Simulation summary

Compound & System & Theory & Remark & Result \\
\hline
interstitial oxygen close to the interface between SiO2 and GaN(1-100) & 0.5 Å into the amorphous SiO2 from interface 1, bonded to 2 Si at charge 0, bonded to 2 Si at charge -2 & r2SCAN & one site in one model; a metastable level in HSE06; the defect moves or rebonds away from this site; not converged with the cell's size; the same calculation in HSE06 missed its lab check & ε(-1/-2) − E_VBM, GaN 1.96 eV \\
an N vacancy with added 2 H near the interface of Si3N4 on the polar faces of GaN & 1.5 Å into the amorphous Si3N4 from interface 1, the Ga face, (0001), of GaN against Si3N4 & TASK & one site in one model; one charge is only metastable; the glass itself may hold the carrier; the passivant doesn't stay bonded at the defect; the defect moves or rebonds away from this site; the same calculation in HSE06 missed its lab check & ε(+3/+1) − E_VBM, GaN 0.43 eV; ε(+2/+1) − E_VBM, GaN -0.52 eV \\